{"formula": "diamond cubic Sn", "case": "[001] axis strained by +1.6%, remaining dimensions unchanged", "xc": "GGA-PBE", "avg. NN distance r_NN [angstrom]": 2.898, "minimum distance from Sn to its nearest neighbors [angstrom]": 2.898, "largest Sn–ligand distance in the first coordination shell [angstrom]": 2.898}
{"formula": "tetragonal Ga2CuIn", "sg": "P4/mmm, No. 123", "xc": "GGA-PBEsol", "C13 [GPa]": 62.86, "C33 [GPa]": 70.07, "C44 [GPa]": 0.75, "directionally averaged bare plasma frequency [eV]": 10.67, "free-carrier plasma energy in the ab plane [eV]": 10.55, "intraband plasma frequency ω_p (E ∥ c) [eV]": 10.89}
{"formula": "monoclinic CuCr2O3", "sg": "C2/m, No. 12", "xc": "GGA-PBEsol", "average Cr-site bond length (6 nearest neighbors) [angstrom]": 2.114}
{"formula": "tetragonal ordered AlP0.2As0.8", "sg": "I-4m2, No. 119", "case": "in the unit cell of Ga5PAs4", "xc": "HSE06 hybrid DFT", "theoretical electronic band gap [eV]": 2.2}
{"formula": "tetragonal SnGeSi2N4", "sg": "I-4, No. 82", "xc": "MACE-MPA-0 (machine-learned potential)", "remark": "doubtful: it relaxed to a cell whose proportions differ from the given one's by over 8%; without LO-TO splitting", "highest Γ-point phonon frequency [cm^-1]": 890}
{"formula": "ε-FeSi", "sg": "P213, No. 198", "case": "+0.5% equibiaxial strain in (111)", "xc": "GGA-PBE", "strain energy E_s [meV per atom]": 0.762, "average in-plane stress (tensile positive) [GPa]": 2.279}
{"formula": "anatase (TiO2)", "xc": "GGA-PBEsol", "volumetric mass density [g/cm³]": 3.896, "avg. NN distance r_NN [angstrom]": 1.930, "lattice parameter along the a axis [angstrom]": 3.773, "lattice constant c [angstrom]": 9.565, "average Ti-site bond length (6 nearest neighbors) [angstrom]": 1.948, "measured": "density 3.9 g/cm³ (anatase, specific gravity), a = 3.784, c = 9.515 Å (anatase)"}
{"formula": "KLaTiO4", "sg": "P4/nmm", "case": "-1.6% biaxial strain in the (001) plane", "xc": "GGA-PBEsol", "remark": "doubtful", "directionally averaged hole effective mass (harmonic mean) [mₑ]": 3.821}
{"formula": "monoclinic In4Ga3N3Sb4", "sg": "Cm, No. 8", "case": "under 1.5 GPa", "xc": "GGA-PBEsol", "average DOS within approximately ±0.4 eV of the Fermi level [states/eV per atom]": 0.168}
{"formula": "Mg2ZrO4", "sg": "Imma", "xc": "HSE06@PBE", "theoretical electronic band gap [eV]": 5.9}
{"formula": "HfSSe", "sg": "P-3m1", "case": "at 8 GPa", "xc": "B3PW91", "remark": "doubtful: the step to a band edge, which was taken from another method's bands, may not hold here", "theoretical minimum direct band gap [eV]": 1.950}
{"formula": "Sb2O2ClBr", "case": "isolated sheet", "xc": "GGA-PBEsol", "ionization energy [eV]": 6.7}
{"formula": "rhombohedral ordered Cd0.5Zn0.5O", "sg": "R-3m, No. 166", "xc": "GGA-PBE", "average DOS within approximately ±0.2 eV of the Fermi level [states/eV per atom]": 0.018, "energy difference ΔE with respect to the R3m phase [meV per atom]": 51.67, "G_H [GPa]": 62.67, "modulus of elasticity (Hill average) [GPa]": 166.3, "Poisson's ratio from the Hill-averaged bulk and shear moduli": 0.326, "polycrystalline longitudinal elastic wave velocity v_l [km/s]": 5.707}
{"formula": "rhombohedral Zn6SSe5", "sg": "R3, No. 146", "xc": "BLYP", "remark": "doubtful: it includes the strain energy of another functional's geometry", "enthalpy of formation [eV/atom]": -0.8}
{"formula": "tetragonal KAuF4", "sg": "I4/mcm, No. 140", "xc": "HSE06@PBE", "theoretical electronic band gap [eV]": 4.5}
{"formula": "trigonal YScInN3", "sg": "P3m1, No. 156", "xc": "DFT-LDA", "theoretical electronic band gap [eV]": 1.1}